Computed values

Compound & System & Functional & Remark & Mean energy of the minority-spin V d level in the conduction band (above the valence band edge) [eV] & Bottom of the minority-spin V d level in the conduction band (above the valence band edge) [eV] & Top of the minority-spin V d level in the conduction band (above the valence band edge) [eV] & Filling of the minority-spin V d level in the conduction band [%] & Share on V of the minority-spin V d level in the conduction band [%] \\
\hline
F-43m 3C-SiC with V impurities filling 3.12% of the C sites (N_V = 1.5×10²¹ cm⁻³) & non-SOC calculation, ordered array of charge-neutral dopants, undoped r2SCAN cell parameters, dopant point group 3m & HSE06 on r2SCAN geometries & not checked against measurements; the valence band edge is ill-defined & 4.09 & 3.96 & 4.20 & 0.0 & 42 \\